Simulation summary

We ran PBEsol on a neutral oxygen vacancy in tetragonal La2 O2 Zn1 [I4/mmm] (25 atoms per supercell, pure elements as reference) and found that its formation energy is 5.78 eV. We ran HSE12s+SOC on the (100) surface of BaCuBSe3 [C2/m] (5.1 Å film) (remark: doubtful: it includes the strain energy of another functional's geometry) and found that its surface energy is 0.28 J/m2. When a neutral iridium-on-ruthenium antisite defect (site 4 of 5) in monoclinic Ir1 Ru1 [Cm] (supercell of 30 atoms, under iridium-rich conditions) is calculated with PBEsol, the formation energy is 0.00 eV. We ran PBEsol on tetragonal Mg2 O1 S1 [I-42d] and found that its elastic constant C44 is 50.80 GPa, its Poisson's ratio (Hill average) is 0.360, its longitudinal speed of sound in a polycrystal is 6.869 km/s, its transverse speed of sound in a polycrystal is 3.212 km/s and its elastic Debye temperature is 424.8 K. We ran PBEsol on a gold-on-rhodium substitution in hexagonal B2 Ba1 Rh3 [P6/mmm] (sublattice concentration 1/18) and found that its density of states within about 0.4 eV of the Fermi level is 0.357 states/eV per atom. When a trigonal Co3 Ni2 Pd1(11-20) slab [P3m1] (6.3 Å thick layer) is calculated with r2SCAN+rVV10, the work function is 4.51 eV. We ran r2SCAN+D3(BJ)-ATM on Hg substituting for Sc (site 1 of 4) in Sc4HfTiO10 [Cm] (1 in 12) and found that its substitution energy is 10.95 eV. We ran SevenNet-0 (machine-learned potential) on a monoclinic Co1 Cu2(001) slab [P2/m] (12.3 Å thick layer) and found that its surface energy is 1.52 J/m2.